clean TiN(100) surface, MoCl5 adsorbed on a full inhibitor layer of methanesulfonic acid (bound by MeSO3H → CH3SO3* + ½ H2; 5.6 per nm²), less one molecule per cell,, lateral cell area: 1.78 nm² / transition-state theory on r2SCAN+rVV10 (remark: not checked against measurements; each molecule is taken to wait as the bound ion; the adsorbed precursor is ionized, so this holds only at about one per cell; with estimated vibrations) / Arrhenius activation energy of molecular desorption at 400 °C 1.47 eV / log10(A_des / s⁻¹) for molecular desorption at 400 °C 16.8 / log10 of the molecular desorption rate constant in s⁻¹ at 250 °C 2.7 / log10 of the molecular desorption rate constant in s⁻¹ at 400 °C 5.9 / log10 of the molecular desorption rate constant in s⁻¹ at 550 °C 7.8
amorphous HfO2 with 6.7 OH per nm², B2H6 adsorbed, 1.19 nm² cell / transition-state theory on HSE06-D3(BJ)//r2SCAN+rVV10 (remark: not checked against measurements; one patch of a glass that a learned potential made) / Arrhenius activation energy of molecular desorption at 250 °C 0.53 eV / log10 of the molecular desorption rate constant in s⁻¹ at 150 °C 8.9 / log10 of the molecular desorption rate constant in s⁻¹ at 250 °C 10.2 / log10 of the molecular desorption rate constant in s⁻¹ at 350 °C 11.0 / log10 of the molecular desorption rate constant in s⁻¹ at 450 °C 11.5
amorphous Si3N4, surface groups: 4.3 NH2/nm² + 4.3 NH/nm², tricarbonyl(trimethylenemethane)ruthenium adsorbed on a full inhibitor layer of octylphosphonic acid (bound by OctPO3H2 + NH2* → PC8H18O3* + NH3; 4.3 per nm²), less one molecule per cell,, lateral cell area: 1.16 nm² / transition-state theory on optB88-vdW//r2SCAN+rVV10 (remark: not checked against measurements; energies may be too low, as the slab itself rearranged; one patch of a glass that a learned potential made; the reference layer relaxed to a lower form; the slab has a lower form; with estimated vibrations) / Arrhenius activation energy of molecular desorption at 250 °C 0.83 eV / log10 of the molecular desorption rate constant in s⁻¹ at 150 °C 7.7 / log10 of the molecular desorption rate constant in s⁻¹ at 250 °C 9.6 / log10 of the molecular desorption rate constant in s⁻¹ at 350 °C 10.8
amorphous SiO2 film surface with an areal OH density of 4.1/nm², H2O adsorbed on a full inhibitor layer of CF3COOH (bound by CF3COOH + OH* → C2O2F3* + H2O; 3.4 per nm²), lateral cell area: 1.45 nm² / transition-state theory on HSE06-D3(BJ)//r2SCAN+rVV10 (remark: r2SCAN+rVV10 missed its lab check on layers' densities and losses; one patch of a glass that a learned potential made; the slab has a lower form) / Arrhenius activation energy of molecular desorption at 250 °C 0.41 eV / log10 of the molecular desorption rate constant in s⁻¹ at 150 °C 11.0 / log10 of the molecular desorption rate constant in s⁻¹ at 250 °C 12.0 / log10 of the molecular desorption rate constant in s⁻¹ at 350 °C 12.6 / log10 of the molecular desorption rate constant in s⁻¹ at 450 °C 13.0
clean Ru(0001) surface, tricarbonyl(trimethylenemethane)ruthenium adsorbed on a full inhibitor layer of benzenethiol (bound by PhSH → C6H5S* + ½ H2; 1.9 per nm²), less one molecule per cell,, lateral cell area: 1.57 nm² / transition-state theory on optB88-vdW//r2SCAN+rVV10 (remark: not checked against measurements; with estimated vibrations) / Arrhenius activation energy of molecular desorption at 250 °C 2.99 eV / log10 of the molecular desorption rate constant in s⁻¹ at 150 °C -17.5 / log10 of the molecular desorption rate constant in s⁻¹ at 250 °C -10.6 / log10 of the molecular desorption rate constant in s⁻¹ at 350 °C -6.0
(110) face of silicon in which every outermost atom carries one hydrogen atom, MoOCl4 adsorbed, lateral cell area: 1.25 nm² / transition-state theory on r2SCAN+rVV10 (remark: not checked against measurements; an electron probably moves on adsorption) / Arrhenius activation energy of molecular desorption at 250 °C 0.52 eV / log10(A_des / s⁻¹) for molecular desorption at 250 °C 16.4 / log10 of the molecular desorption rate constant in s⁻¹ at 150 °C 10.2 / log10 of the molecular desorption rate constant in s⁻¹ at 250 °C 11.4 / log10 of the molecular desorption rate constant in s⁻¹ at 350 °C 12.2 / log10 of the molecular desorption rate constant in s⁻¹ at 450 °C 12.7
hydroxylated rutile SnO2(110), with 4.7 terminal OH and 4.7 bridging OH per nm², MoOCl4 adsorbed, lateral cell area: 1.29 nm² / transition-state theory on optB88-vdW//r2SCAN+rVV10 (remark: not checked against measurements; a lower, reacted state exists; includes a surface proton's move; sensitive to the slab's thickness) / Arrhenius activation energy of molecular desorption at 250 °C 1.06 eV / log10 of the molecular desorption rate constant in s⁻¹ at 150 °C 4.7 / log10 of the molecular desorption rate constant in s⁻¹ at 250 °C 7.1 / log10 of the molecular desorption rate constant in s⁻¹ at 350 °C 8.7 / log10 of the molecular desorption rate constant in s⁻¹ at 450 °C 9.9
clean W(110) surface, AlCl3 adsorbed on a full inhibitor layer of aniline (bound by aniline → C6H6N* + ½ H2; 2.7 per nm²), lateral cell area: 1.48 nm² / transition-state theory on rev-vdW-DF2//r2SCAN+rVV10 (remark: not checked against measurements; with estimated vibrations) / Arrhenius activation energy of molecular desorption at 250 °C 1.49 eV / log10 of the molecular desorption rate constant in s⁻¹ at 150 °C -1.1 / log10 of the molecular desorption rate constant in s⁻¹ at 250 °C 2.3 / log10 of the molecular desorption rate constant in s⁻¹ at 350 °C 4.6
amorphous MoO3 slab with a surface OH density of 4.1 per nm², modeling the native oxide on molybdenum, tetrakis(dimethylamido)hafnium adsorbed on a full inhibitor layer of butylphosphonic acid (bound by BuPO3H2 + OH* → PC4H10O3* + H2O; 3.4 per nm²), lateral cell area: 1.46 nm² / transition-state theory on HSE06-D3(BJ)//r2SCAN+rVV10 (remark: not checked against measurements; its electronic state is in doubt; one patch of a glass that a learned potential made; with estimated vibrations) / Arrhenius activation energy of molecular desorption at 250 °C 1.02 eV / log10 of the molecular desorption rate constant in s⁻¹ at 150 °C 8.3 / log10 of the molecular desorption rate constant in s⁻¹ at 250 °C 10.6 / log10 of the molecular desorption rate constant in s⁻¹ at 350 °C 12.2
clean Mo(110) surface, MoCl5 adsorbed on a full inhibitor layer of butyltrihydroxysilane (bound by Si(nBu)(OH)3 → SiC4H11O3* + ½ H2; 5.2 per nm²), lateral cell area: 1.54 nm² / transition-state theory on rev-vdW-DF2//r2SCAN+rVV10 (remark: not checked against measurements; each molecule is taken to wait as the bound ion; the adsorbed precursor is ionized, so this holds only at about one per cell; the reference layer relaxed to a lower form; with estimated vibrations) / Arrhenius activation energy of molecular desorption at 400 °C 1.24 eV / log10 of the molecular desorption rate constant in s⁻¹ at 250 °C 4.8 / log10 of the molecular desorption rate constant in s⁻¹ at 400 °C 7.5 / log10 of the molecular desorption rate constant in s⁻¹ at 550 °C 9.2
clean Co(0001) surface, H2O adsorbed on a full inhibitor layer of 3-hexyne (bound by hexyne → C6H9* + ½ H2; 3.4 per nm²), lateral cell area: 1.47 nm² / transition-state theory on r2SCAN+rVV10 (remark: this method missed its lab check on layers' densities and losses) / Arrhenius activation energy of molecular desorption at 250 °C 0.12 eV / log10(A_des / s⁻¹) for molecular desorption at 250 °C 13.5 / log10 of the molecular desorption rate constant in s⁻¹ at 150 °C 12.1 / log10 of the molecular desorption rate constant in s⁻¹ at 250 °C 12.4 / log10 of the molecular desorption rate constant in s⁻¹ at 350 °C 12.5 / log10 of the molecular desorption rate constant in s⁻¹ at 450 °C 12.6
clean TiC(100) surface, Mo(CO)6 adsorbed, lateral cell area: 1.21 nm² / transition-state theory on rev-vdW-DF2//r2SCAN+rVV10 (remark: not checked against measurements) / Arrhenius activation energy of molecular desorption at 250 °C 1.10 eV / log10 of the molecular desorption rate constant in s⁻¹ at 150 °C 6.9 / log10 of the molecular desorption rate constant in s⁻¹ at 250 °C 9.5 / log10 of the molecular desorption rate constant in s⁻¹ at 350 °C 11.1 / log10 of the molecular desorption rate constant in s⁻¹ at 450 °C 12.3
amorphous Al2O3 with 7.2 OH per nm², MoO2Cl2 adsorbed on a full inhibitor layer of (dimethylamino)dimethyl(3,3,3-trifluoropropyl)silane (bound by SiMe2(C2H4CF3)(NMe2) + H* → SiC5H10F3* + C2H7N; 1.8 per nm²), less one molecule per cell,, 1.11 nm² cell / transition-state theory on ωB97M-V//r2SCAN+rVV10 (remark: not checked against measurements; one patch of a glass that a learned potential made; the slab has a lower form; with estimated vibrations) / Arrhenius activation energy of molecular desorption at 400 °C 1.45 eV / log10 of the molecular desorption rate constant in s⁻¹ at 250 °C 3.8 / log10 of the molecular desorption rate constant in s⁻¹ at 400 °C 6.9 / log10 of the molecular desorption rate constant in s⁻¹ at 550 °C 8.9
clean Cu(111) surface, bis(cyclopentadienyl)dimethylhafnium adsorbed on a full inhibitor layer of butanethiol (bound by BuSH → C4H9S* + ½ H2; 6.1 per nm²), less one molecule per cell,, lateral cell area: 1.48 nm² / transition-state theory on r2SCAN+rVV10 (remark: not checked against measurements; with estimated vibrations) / Arrhenius activation energy of molecular desorption at 250 °C 0.52 eV / log10(A_des / s⁻¹) for molecular desorption at 250 °C 17.8 / log10 of the molecular desorption rate constant in s⁻¹ at 150 °C 11.6 / log10 of the molecular desorption rate constant in s⁻¹ at 250 °C 12.8
disordered RuO2 layer on Ru(0001), with 3.8 OH per nm² (a model of ruthenium's native oxide), tetrakis(dimethylamido)hafnium adsorbed on a full inhibitor layer of butanethiol (bound by BuSH + OH* → C4H9S* + H2O; 3.8 per nm²), less one molecule per cell,, lateral cell area: 1.57 nm² / transition-state theory on optB88-vdW//r2SCAN+rVV10 (remark: not checked against measurements; its electronic state is in doubt; one patch of a glass that a learned potential made; the reference layer relaxed to a lower form; with estimated vibrations) / Arrhenius activation energy of molecular desorption at 250 °C 1.32 eV / log10 of the molecular desorption rate constant in s⁻¹ at 150 °C 3.3 / log10 of the molecular desorption rate constant in s⁻¹ at 250 °C 6.4 / log10 of the molecular desorption rate constant in s⁻¹ at 350 °C 8.4
clean Pt(111) surface, tetrakis(dimethylamido)hafnium adsorbed on a full inhibitor layer of butanal (bound by butanal → C4H7O* + ½ H2; 5.4 per nm²), less one molecule per cell,, lateral cell area: 1.67 nm² / transition-state theory on r2SCAN+rVV10 (remark: not checked against measurements; the reference layer relaxed to a lower form; with estimated vibrations) / Arrhenius activation energy of molecular desorption at 250 °C 0.68 eV / log10(A_des / s⁻¹) for molecular desorption at 250 °C 19.1 / log10 of the molecular desorption rate constant in s⁻¹ at 150 °C 11.0 / log10 of the molecular desorption rate constant in s⁻¹ at 250 °C 12.5